Simulation summary

GGA-PBEsol run on MoPb2 (P6222) finished: shear modulus (Hill average) = 46.59 GPa, Young's modulus (Hill average) = 121.8 GPa, elastic constant C11 = 151.9 GPa, elastic constant C12 = 67.51 GPa, elastic constant C13 = 77.00 GPa, elastic constant C33 = 217.0 GPa